Simulation summary

SnSi<sub>4</sub>Ge<sub>5</sub> [Imm2]; PET-OMAD-S (machine-learned potential) (remark: without LO-TO splitting); highest zone-center phonon: 392 cm-1
LuAlSi<sub>2</sub>O<sub>7</sub> [C2/c]; PBEsol; electron effective mass: 0.43 m_e
Cs<sub>2</sub>Ni<sub>3</sub>ZrF<sub>12</sub> [R-3m]; PBE; density: 4.125 g/cm³; mean distance to the nearest neighbour: 2.123 Å; lattice constant a: 7.428 Å; lattice constant c: 19.24 Å; mean distance from the Ni site to its 4 nearest neighbours: 1.996 Å
ZrSi<sub>3</sub>O<sub>8</sub> [P3m1]; PBEsol; volume: 19.9 Å³/atom
WNbO<sub>4</sub> [Cmmm], uniaxial [010] strain of -1%; PBEsol; lattice constant a: 6.964 Å; lattice constant b: 6.959 Å; lattice constant c: 2.775 Å; density: 8.415 g/cm³; mean distance to the nearest neighbour: 1.980 Å; shortest distance from O to its first shell of neighbours: 1.954 Å
Li<sub>2</sub>TaNbO<sub>6</sub> [R3], under 9 GPa pressure; PBEsol; change in volume: -8.378 %
SrHg<sub>2</sub> [P6/mmm]; LDA (remark: doubtful); mean Fermi velocity: 5.995 10⁵ m/s
KLaZr<sub>2</sub>O<sub>6</sub> [P4/mmm]; MACE-MPA-0 (machine-learned potential); lowest optical phonon at the zone centre (negative if imaginary): -96.00 cm⁻¹